DFT results

Crystal, Symmetry, Theory, Result
monoclinic zirconium dioxide, P21/c, r2SCAN+rVV10, net spin moment 0.0 μ_B/atom
Bi2In2Tl, P-3m1, PBEsol with the coupling to phonons, electronic specific heat coefficient γ 7.23 mJ/(mol K²)
InCdMg2, Fm-3m, r²SCAN, net spin moment 0.0 μ_B/atom
AuAlS3, Pmma, r²SCAN, conduction-band effective mass 0.31 m₀
GeBrF7, Amm2, r2SCAN+rVV10, Br EFG Vzz -150.67 10²¹ V/m²; EFG asymmetry parameter η at Br 0.14; pure quadrupole resonance frequency of Br-79 564.04 MHz; quadrupole coupling constant (QCC) of bromine-79 1124.67 MHz
TaLiOF4, Imm2, PBE0, theoretical E_gap 7.2 eV
InMg2BiO6, R3, r²SCAN, hole effective mass in the heaviest direction 3.67 m₀; DOS effective mass md* for holes 13.62 m₀; vertical energy spacing from the valence band edge to the next band below 0.20 eV; smallest energy separation to the next band among states near the valence band maximum 0.00 eV
Zr3Hf3N, R3, "PBEsol, Reuss's bound at 300 K", "BR (300 K, PBEsol) 122 GPa"